- Zr(NMe2)4 adsorbed on bare In0.5Ga0.5As(110), 0.51 intact molecules per nm²: HSE06-D3//r2SCAN+rVV10 (remark: the same calculation in r2SCAN+rVV10 missed its lab check; the alloy is an ordered stand-in) adsorption energy (negative if bound) -2.36 eV
- iPrOH adsorbed on a free monolayer of WS2, 0.72 intact molecules per nm²: HSE06-D3//r2SCAN+rVV10 (remark: not checked against measurements) adsorption energy (negative if bound) -0.43 eV
- H$_{2}$ on Si-terminated TaSi$_{2}$(10$\bar{1}$2) with 9.2 Cl atoms per nm² preadsorbed, in-plane cell area 1.53 nm²: optB88-vdW//rev-vdW-DF2 (remark: the same calculation in rev-vdW-DF2 missed its lab check on clean surfaces; the surface itself rearranges; the layer rearranges into a lower form than its reference; may include a further rebuilding of the surface; the layer is metastable) adsorption energy (negative if bound) -0.08 eV, change in adsorption energy from the clean surface (positive if weaker) 0.00 eV
- SiH$_{2}$I$_{2}$ on diazabutadiene-precovered (0.7 iPr-dad nm⁻²) Si-terminated CoSi$_{2}$(111), 1.49 nm² cell, iPr-dad: 1,4-diisopropyl-1,4-diazabutadiene: rev-vdW-DF2 (remark: this method missed its lab check on clean surfaces) adsorption energy (negative if bound) -0.66 eV
- SiH2(NEt2)2 adsorbed on a free monolayer of h-BN, 0.74 intact molecules per nm²: ωB97M-V//r2SCAN+rVV10 (remark: not checked against measurements) adsorption energy (negative if bound) -0.75 eV
- Al(CH3CH(CH2)CH3)2(acac) adsorbed on Al/Cu-terminated η2-CuAl(001) (axes b < c < a), acac: acetylacetonate: RPBE//rev-vdW-DF2 (remark: the same calculation in rev-vdW-DF2 missed its lab check) adsorption energy (negative if bound) -0.16 eV, formation energy (against Al(s), CH4(g), H2O(g) and H2(g)) 10.76 eV
- BCl$_{3}$ on the bare Ge(111) (2×2) adatom–rest-atom surface, 0.60 intact molecules per nm²: rev-vdW-DF2//r2SCAN+rVV10 (remark: the same calculation in r2SCAN+rVV10 missed its lab check; at best metastable, as a reacted form is lower in r2SCAN+rVV10) adsorption energy (negative if bound) -0.86 eV
- CH$_{3}$N(CH$_{3}$)CH$_{2}$CHNCH$_{3}$ surface species on a NiAl(100) slab with aluminum termination: optB88-vdW//rev-vdW-DF2 (remark: the same calculation in rev-vdW-DF2 missed its lab check) adsorption energy (negative if bound) -3.56 eV, formation energy (against CH4(g), NH3(g) and H2(g)) 2.38 eV
- HCOOH adsorbed on Ru(0001) precovered with 0.6 cymene per nm², 1.59 nm² cell, cymene: p-cymene: r2SCAN+rVV10//rev-vdW-DF2 (remark: the same calculation in rev-vdW-DF2 missed its lab check on clean surfaces) adsorption energy (negative if bound) -0.97 eV
- Rh(acac)(CO)2 adsorbed on Rh(211) precovered with 5.6 CH3 per nm², 1.78 nm² cell, acac: acetylacetonate: RPBE//rev-vdW-DF2 (remark: the same calculation in rev-vdW-DF2 missed its lab check on clean surfaces) adsorption energy (negative if bound) 1.20 eV
- octafluorocyclobutane adsorbed on bare Al(111), coverage 0.91 per nm², intact: vdW-DF2 (remark: the same calculation in r2SCAN+rVV10 missed its lab check) adsorption energy (negative if bound) -0.32 eV
- GaMe3 adsorbed on AlN(10-10), with one OH on each top Al and one H on each top N, coverage 1.08 per nm², intact: ωB97M-V//r2SCAN+rVV10 (remark: not checked against measurements; the surface is metastable, as it has a lower form) adsorption energy (negative if bound) -0.94 eV